According to harmonic transition-state theory on r2SCAN+rVV10//rev-vdW-DF2, the reaction Mo((CH3)3CN)(N(CH3)2)2* → Mo(N(CH3)2)2* + (CH3)3CN* on Mo(110) (remark: the same calculation in rev-vdW-DF2 missed its lab check on barriers; the saddle has no imaginary mode on a rigid slab) has a log10 of the forward rate coefficient in s⁻¹ at 200 °C of 5.5, a log10 of the forward rate coefficient in s⁻¹ at 300 °C of 6.7, a log10 of the forward rate coefficient in s⁻¹ at 400 °C of 7.6 and a log10(k_rev/s⁻¹) at 300 °C, per site at unit coverages of -3.2.
According to harmonic transition-state theory on r2SCAN+rVV10//rev-vdW-DF2, SiCH3* → CH3* + Si* on Ir(111) (remark: the same calculation in rev-vdW-DF2 missed its lab check on barriers) has a log10 of the forward rate coefficient in s⁻¹ at 200 °C of -3.8, a log10 of the forward rate coefficient in s⁻¹ at 300 °C of -0.9, a log10 of the forward rate coefficient in s⁻¹ at 400 °C of 1.1 and a log10(k_rev/s⁻¹) at 300 °C, per site at unit coverages of 6.0.
According to harmonic transition-state theory on optB88-vdW//rev-vdW-DF2, the reaction H2* → 2 H* on Ru(0001) precovered with 1.3 PhEt per nm² (1.59 nm² cell, PhEt: ethylbenzene) (remark: the same calculation in rev-vdW-DF2 missed its lab check on clean surfaces' barriers) has a log10 of the forward rate coefficient in s⁻¹ at 200 °C of 13.0, a log10 of the forward rate coefficient in s⁻¹ at 300 °C of 13.1, a log10 of the forward rate coefficient in s⁻¹ at 400 °C of 13.1, a log10(k_rev/s⁻¹) at 300 °C, per site at unit coverages of 8.2 and a log10 of the probability of reaction per impinging gas molecule at 300 °C, provided the layer does not block it of 0.0.
According to harmonic transition-state theory on RPBE//rev-vdW-DF2, the decomposition of chemisorbed or physisorbed CH3CH2NHCH3 to surface-bound CH3NHCH2CH2 and H on Ni/Si-terminated NiSi(111) has a log10 of the forward rate coefficient in s⁻¹ at 200 °C of -3.8, a log10 of the forward rate coefficient in s⁻¹ at 300 °C of -1.1, a log10 of the forward rate coefficient in s⁻¹ at 400 °C of 0.9, a log10(k_rev/s⁻¹) at 300 °C, per site at unit coverages of -2.8 and a log₁₀ of the surface reaction probability per collision from the gas phase at 300 °C of -13.3.
At the harmonic transition-state theory on r2SCAN+rVV10//rev-vdW-DF2 level, the reaction Rh(cod)(Cp)* → Rh(cyclo[CCHCHCHCH])(cod)* + H* on Rh(211) (cod: 1,5-cyclooctadiene) (remark: the same calculation in rev-vdW-DF2 missed its lab check on barriers; the slab's lower magnetic state isn't used) shows a log10 of the forward rate coefficient in s⁻¹ at 200 °C of 10.7, a log10 of the forward rate coefficient in s⁻¹ at 300 °C of 11.1, a log10 of the forward rate coefficient in s⁻¹ at 400 °C of 11.5, a log10(k_rev/s⁻¹) at 300 °C, per site at unit coverages of -0.6 and a log₁₀ of the surface reaction probability per collision from the gas phase at 300 °C of 0.0.
According to harmonic transition-state theory on r2SCAN+rVV10//rev-vdW-DF2, ring-opening reaction of cyclo[CCHCH(O)CHCH]* to adsorbed CHCH(O)CHCHC over W(110) (remark: the same calculation in rev-vdW-DF2 missed its lab check on barriers) has a log10 of the forward rate coefficient in s⁻¹ at 200 °C of 8.7, a log10 of the forward rate coefficient in s⁻¹ at 300 °C of 9.5, a log10 of the forward rate coefficient in s⁻¹ at 400 °C of 10.0 and a base-10 logarithm of the reverse reaction rate constant in s⁻¹ at 300 °C of 2.6.
According to harmonic transition-state theory on optB88-vdW//rev-vdW-DF2, SiBrCl3* → SiCl3* + Br* on the Si-terminated C54-TiSi2(111) surface (remark: the same calculation in rev-vdW-DF2 missed its lab check on barriers) has a log10 of the forward rate coefficient in s⁻¹ at 200 °C of 7.4, a log10 of the forward rate coefficient in s⁻¹ at 300 °C of 8.3, a log10 of the forward rate coefficient in s⁻¹ at 400 °C of 8.9, a log10(k_rev/s⁻¹) at 300 °C, per site at unit coverages of 0.6 and a log₁₀ of the surface reaction probability per collision from the gas phase at 300 °C of -4.0.
According to harmonic transition-state theory on rev-vdW-DF2, the reaction chd* → cyclo[CH2CHCHCHCHCH]* + H* on Si-terminated tetragonal MoSi2(112) (chd: 1,3-cyclohexadiene) (remark: this method missed its lab check on barriers) has a log10 of the forward rate coefficient in s⁻¹ at 200 °C of 0.3, a log10 of the forward rate coefficient in s⁻¹ at 300 °C of 2.7, a log10 of the forward rate coefficient in s⁻¹ at 400 °C of 4.4, a log10(k_rev/s⁻¹) at 300 °C, per site at unit coverages of 2.9 and a log₁₀ of the surface reaction probability per collision from the gas phase at 300 °C of 0.0.